We ran r2SCAN meta-GGA on ErFe5Al7 in Imm2 and found that its mass density is 5.64 g/cm^3, its E_hull (compound itself excluded from the hull) is -3 meV per atom and its N(EF) is 0.37 per eV per atom.